{"compound": "a-SiO₂ (normal density, bond-switching model)", "system": "reaction Si-O + H2 → Si-H + H-O of one molecule with one Si-O bond, at one 1.64 Å bond picked for a low product, with the attacked Si bonded to 4 O, and the leaving O to 2 Si at an angle of 143° to the bond, in the product", "method": "r2SCAN+rVV10", "remark": "the glass is a bond-switching model", "r(Si_attacked–O_leaving) [Å]": 3.34, "distance between the attacked Si and the attacking H of the molecule [Å]": 1.47, "distance of the transferred hydrogen from the incoming molecule's attacking hydrogen [Å]": 1.92, "d(O_leaving–H_transferred) [Å]": 0.96}
{"compound": "short-circuited Ru/wz-Al₀.₆₇Sc₀.₃₃N/Ru heterostructure with all layers (0001)-oriented", "system": "8 cation planes thick, ordered alloy with zigzag chains of the rarer cation, hcp Ru strained to fit the film, abrupt single-domain model, with 1 N added for each outermost cation at its top interface, polarized away from the top interface", "method": "r2SCAN+rVV10", "remark": "not checked against measurements; includes any change in the interface's reconstruction", "energy change on adding nitrogen to the stoichiometric interface from N₂ at 0 K, no correction applied [eV per N added]": 0.54}
{"compound": "*CHC(O)CCHCO → *CHC(O)CCHC + *O over Ir(100)", "method": "rev-vdW-DF2", "remark": "not checked against measurements", "reaction energy for separately adsorbed reactants and products [eV]": 0.08}
{"compound": "Ta(NMe2)5 adsorbed on Si(111), with one Cl on each top Si atom", "system": "coverage 0.87 per nm², intact", "method": "r2SCAN+rVV10", "remark": "the gap nearly closes, so it's sensitive to the cell and method", "nearest nonbonded approach of adsorbate H to surface Cl [Å]": 2.95, "largest Ta-N bond length change, adsorbed minus free molecule [Å]": 0.017}
{"compound": "C", "space_group": "Fd-3m", "system": "Be on C's site next to a vacancy of C, in its lowest form at each charge", "method": "DD-r2SCAN", "relaxation volume (charge state -1, electron reservoir at the VBM) [Å^3]": 1.0, "relaxation volume for q = -1, EF at the CBM [Å^3]": 0.1, "min. slope of formation energy vs. (001) biaxial tensile strain across orientational variants of the defect, q = -1, EF = VBM [meV/%]": -66, "maximum dE_f/dε over defect orientations for biaxial tensile strain in the (001) plane, q = -1, EF at the VBM [meV/%]": -23, "rate of change of the formation energy with uniaxial-stress tensile strain along [110], q = -1, Fermi energy at the valence band edge, lowest value over orientations [meV/%]": -144, "formation energy change per unit tensile strain under [110] uniaxial stress, highest value over orientations, q = -1, EF at the valence band maximum [meV/%]": 79}
{"compound": "layered hexagonal (held flat) AlN with Zn on 16.7% of the cation sites and Hf on 16.7% of the cation sites", "system": "clamped to the wurtzite phase's (0001) plane at +2% biaxial strain, one quasi-random Al32Zn8Hf8N48 cell", "method": "DFT (PBEsol)", "remark": "not checked against measurements", "lattice constant a [Å]": 3.283, "lattice parameter c [Å]": 4.491}
{"compound": "hexagonal Ru", "space_group": "P6₃/mmc, hexagonal", "system": "interstitial carbon atom paired with a substitutional phosphorus atom on the ruthenium site, 96-site supercell, 4.55 Å apart, sharing 1 host neighbour, C beside 6 Ru", "method": "PBEsol on rescaled r2SCAN geometries", "remark": "not checked against measurements; the interaction reaches far, so further shells and periodic images may matter", "binding energy of the complex (positive if association is favoured) [eV]": 0.150}
{"compound": "the second transition state in the aqueous oxidation of the Si-Ge bond of SiH(OH)2-GeH3 (a cluster model of SiGe) by H2O2 with F⁻", "system": "3 further explicit waters, etchant at 1 mol/L, its parts already together, multistep oxidation; at this point: Si-Ge breaks", "method": "ωB97M-V/SMD//B3LYP-D4", "Wiberg index of the scissile Si–Ge bond to the leaving group": 0.28, "IAO charge on the central Si atom [e]": 1.64, "IAO charge q(Ge) of the leaving atom [e]": -0.34}
{"compound": "surface-hydroxylated m-ZrO₂(1̄11) (4.5 OH_br/nm²)", "system": "C atom (bonded to 3 H and N; one of 6 alike) of intact adsorbed ZrCp(NMe2)3, coverage 0.75 per nm²", "method": "HSE06 ΔSCF on r2SCAN+rVV10 geometries", "remark": "not checked against measurements; partly dissociated, with a bond stretched by over 18%; a bond of the surface opens", "C 1s XPS peak shift on the binding-energy scale, referenced to the C site bonded to 3 H and N in the gas-phase ZrCp(NMe2)3 precursor [eV]": -1.11}
{"compound": "Ba-doped tetragonal (P42/nmc) HfO₂ with Ba on 6.25% of cation sites and compensating vacancies on 3.12% of O sites", "system": "clamped to the polar phase's (111) plane at 0% biaxial strain, in its own lowest orientation, one quasi-random Hf30Ba2O62 cell", "method": "DFT (LDA)", "remark": "not checked against measurements; the tetragonal cell is distorted, and is tetragonal only on average", "computed bandgap energy (counting any defect levels) [eV]": 4.15}
{"compound": "gaseous MnCp(CO)(PF3)", "system": "name: carbonyl(cyclopentadienyl)(trifluorophosphine)manganese", "method": "B2GP-PLYP-D3(BJ)//ωB97X-D3(BJ)", "remark": "not checked against measurements; spin-contaminated; an electronic state is unsure", "vertical photodetachment energy of the anion [eV]": 2.14}
{"compound": "H diffusion into the Pd(111) surface", "system": "the most weakly bound atom of an adsorbed layer of 15.1 H atoms/nm² (9 per cell), with the others left on the surface, from its most stable site up to 2.15 Å deep to that 2.15 to 4.3 Å deep, no tunneling", "method": "RPBE + harmonic transition-state theory on rescaled rev-vdW-DF2 geometries and vibrations", "remark": "not checked against measurements", "log10 of the rate coefficient in 1/s at 200 °C": 10.1, "log10 of the rate coefficient in 1/s at 300 °C": 10.5, "log10 of the rate coefficient in 1/s at 400 °C": 10.8}